DFT results

Crystal & Symmetry & Theory & Result \\
\hline
Au₃Ba₂PtSn₄ & P4̄m2 & r2SCAN meta-GGA & occupation n_5p per Ba atom 6.0; occupied Ba 5p band centre relative to EF -13.70 eV; occupation n_5d per Pt atom 9.2; occupied Pt 5d band centre relative to EF -2.99 eV; occupation n_5d per Au atom 9.7; occupied Au 5d band centre relative to EF -4.96 eV \\
AmCaO₈V₂ & I4̄m2 & r2SCAN meta-GGA & occupation n_2p per O atom 4.8; centroid of the occupied O 2p PDOS (E_VBM = 0) -2.37 eV \\
GaRh₃Y₃ & Cmcm & r2SCAN meta-GGA & occupation n_4p per Ga atom 2.1; occupied Ga 4p band centre relative to EF -3.16 eV \\
Y2PO & Pmmn & r2SCAN meta-GGA & occupation n_4d per Y atom 1.8; occupied Y 4d band centre relative to EF -3.54 eV; occupation n_3p per P atom 4.0; occupied P 3p band centre relative to EF -3.17 eV; occupation n_2p per O atom 4.9; occupied O 2p band centre relative to EF -5.63 eV \\